Simulation summary

Compound, Symmetry, Case, Theory, Remark, Result
intermetallic Zr2ZnGa3, "R-3m, No. 166", "Y(Zr), substitution level 1/8", r2SCAN+SOC, -, density of states within about 0.4 eV of the Fermi energy 0.446 states/eV per atom
TaNbO5, C2, "F substituting for O (site 1 of 6), 1 in 30", HSE06, -, a-axis length 12.86 Å; b 4.896 Å; unit-cell edge length c 5.554 Å; mean distance between the dopant and its 3 nearest neighbours 2.213 Å; change in cell volume per atom 0.965 %
intermetallic CaMgAl4, "F-43m, No. 216", "Sr(Ca), substitution level 1/8", vdW-DF-cx, doubtful, density of states within about 0.4 eV of the Fermi energy 0.538 states/eV per atom
Zn2NBr, "Pna2_1, No. 33", "(100) surface plane, 15.5 Å thick film", LDA, -, E_vac − E_VBM 5.97 eV
strontium copper nickel phosphide SrCuNiP2, "I-4m2, No. 119", "(100) surface plane, 10.0 Å thick film", r²SCAN, -, density of states within about 0.2 eV of the Fermi energy 0.344 states/eV per atom
Y4SbBi3, "P2/c, No. 13", "As(Bi) (site 3 of 3), substitution level 1/12", HSE06, doubtful, density of states within about 0.4 eV of the Fermi energy 0.092 states/eV per atom
ScHf4Rh5, P4/mmm, -, r²SCAN, -, theoretical band gap 0.00 eV
VPtGa, I4mm, "neutral Pt vacancy, 27-atom cell, from the pure elements", PBEsol, -, defect formation enthalpy ΔH_f 2.13 eV